First-principles data

With PBE+D4, we obtain for the cesium bismuth bromide Cs3Bi2Br9 [No. 164] (+3% [1-100] uniaxial strain) an electron band mass of 0.39 m₀.

Calculations on rhombohedral BaTiO3 [R3m] (+3% biaxial strain in the (0001) plane) with PBE0 yield a theoretical smallest direct gap of 5.186 eV. When unstrained BaTiO3 (P4mm) is measured, the smallest direct gap is 3.05 eV (298 K, optical absorption).